[PBE0-D3(BJ)] gas-phase reaction YH3 → YH2 + H: Y-H distance to the leaving ligand in the reactant = 1.977 Å, total Wiberg-Mayer bond order to the leaving ligand = 0.82, relaxed force constant of the bond that breaks = 123 N/m, Bader charge on the leaving ligand in the reactant = -0.67 e, electronic dissociation energy to unrelaxed fragments = 293 kJ/mol